At the transition-state theory on rev-vdW-DF2//r2SCAN+rVV10 level, the reaction C5H9O2* → C5H9O* + O* at a full inhibitor layer of pivalic acid (bound by tBuCOOH → C5H9O2* + ½ H2; 3.9 per nm²) on bare (100) face of TiN (1.78 nm² cell) (remark: r2SCAN+rVV10 missed its lab check on layers' densities and losses; with estimated vibrations) shows an Arrhenius activation energy of the forward reaction at 250 °C of 1.99 eV, a log10 of the forward rate constant in s⁻¹ at 250 °C of -5.8 and a log10(r_fwd / s⁻¹) per site at 250 °C, reverse reaction neglected of -5.8.

According to transition-state theory on r2SCAN+rVV10, the reaction [C6H6N]* + MoO2Cl2 → Cl* + [C6H6N]MoO2Cl at a full inhibitor layer of aniline (bound by aniline + OH* → C6H6N* + H2O; 3.6 per nm²), less one molecule per cell, on w-CoO(0001) with a bridging OH density of 5.7 × 10¹⁴ cm⁻² (Co native oxide model) (1.40 nm² cell, gas at 10 Pa) (remark: not checked against measurements; an unconfirmed saddle; other bonds change too; with estimated vibrations) has a log10 of the net turnover frequency in s⁻¹ at 250 °C, neglecting competing reactions of 0.7, a log10 of the net turnover frequency in s⁻¹ at 400 °C, neglecting competing reactions of 4.1 and a log10 of the net turnover frequency in s⁻¹ at 550 °C, neglecting competing reactions of 4.1.

According to transition-state theory on rev-vdW-DF2//r2SCAN+rVV10, the reaction O-[C3H9Si]* + HfCl4 → O-HfCl3* + [C3H9Si]Cl at a full inhibitor layer of (dimethylamino)trimethylsilane (bound by SiMe3(NMe2) + H* → SiC3H9* + C2H7N; 3.1 per nm²) on hydroxylated monoclinic HfO2(-111), with 2.3 terminal OH and 2.3 bridging OH per nm² (1.31 nm² cell, gas at 10 Pa) (remark: not checked against measurements; a higher saddle may lie on the way; with estimated vibrations) has a log10 of the net turnover frequency in s⁻¹ at 150 °C, neglecting competing reactions of -30.3, a log10 of the net turnover frequency in s⁻¹ at 250 °C, neglecting competing reactions of -24.8 and a log10 of the net turnover frequency in s⁻¹ at 350 °C, neglecting competing reactions of -21.1.

At the r2SCAN+rVV10 level, the reaction Ru(chd)(CO)2* + H2 → Ru(chd)(CO)2(H2) (which leaves the surface) on amorphous Ta2O5 at an OH density of 4.7 per nm² with adsorbed Ru(chd)(CO)2*, formed by loss of CO from Ru(chd)(CO)3 (1.27 nm² cell) (remark: not checked against measurements; one patch of a glass that a learned potential made; the precursor's own reaction is doubtful; the saddle may be that of another motion; the slab has a lower form) shows a ΔE‡ (from the adsorbed state) of 0.60 eV and a ΔE‡ relative to the separated reactants of 0.50 eV.

According to HSE06-D3(BJ)//r2SCAN+rVV10, the reaction N-H* + Ru(EtCp)2 → N-Ru(EtCp)* + EtCpH (Ru(EtCp)2 = bis(ethylcyclopentadienyl)ruthenium) at a full inhibitor layer of butanethiol (bound by BuSH + NH2* → C4H9S* + NH3; 3.4 per nm²), less one molecule per cell, on Si(100)-(2×1):NH2,H (one pair per dimer, NH2 confined to one side of the dimer row) (1.18 nm² cell) (remark: not checked against measurements; crowded by its periodic images) has a ΔE‡ (from the adsorbed state) of 3.64 eV.

At the transition-state theory on rev-vdW-DF2//r2SCAN+rVV10 level, the reaction WOCl4 → WOCl3* + Cl* at a full inhibitor layer of butanethiol (bound by BuSH → C4H9S* + ½ H2; 6.1 per nm²) on bare (110) face of tungsten (1.48 nm² cell, gas at 10 Pa) (remark: not checked against measurements; from a constrained structure, not a true saddle; the adsorbed precursor is ionized, so this holds only at about one per cell; the inhibitors move aside, over an unknown barrier; the top may be a constrained point on the way into the layer; the top of the way in, as none of the reaction's own was located; with estimated vibrations) shows a log10 of the net turnover frequency in s⁻¹ at 250 °C, neglecting competing reactions of -28.1, a log10 of the net turnover frequency in s⁻¹ at 400 °C, neglecting competing reactions of -22.0 and a log10 of the net turnover frequency in s⁻¹ at 550 °C, neglecting competing reactions of -18.1.

At the optB88-vdW//r2SCAN+rVV10 level, the reaction Hf(NMe2)4 → HfC8H24N4(H)* (in which its N bonds to the surface's H, with what it took from the surface in brackets; Hf(NMe2)4 = tetrakis(dimethylamido)hafnium) on Ru(0001) precovered with one monolayer of H in threefold fcc hollows (1.01 nm² cell) (remark: not checked against measurements) shows a reaction energy from the separated reactants to the adsorbed products, with the surface annealed of -1.60 eV.

At the transition-state theory on r2SCAN+rVV10 level, the reaction [C6H5N]H* + Mo(MeCp)(CO)2(NO) → [C6H5N]Mo(CO)2(NO)* + MeCpH (Mo(MeCp)(CO)2(NO) = dicarbonyl(methylcyclopentadienyl)(nitrosyl)molybdenum) at a full inhibitor layer of aniline (bound by aniline → C6H6N* + ½ H2; 2.6 per nm²) on bare (110) face of molybdenum (1.54 nm² cell, gas at 10 Pa) (remark: not checked against measurements; an upper limit; from a constrained structure, not a true saddle; the true top may be higher; with estimated vibrations) shows a log10 of the prefactor of the reaction from the adsorbed state in s⁻¹ at 250 °C of 9.6 and a log10 k_fwd (k_fwd in s⁻¹, adsorbed reactant) at 250 °C of -16.8.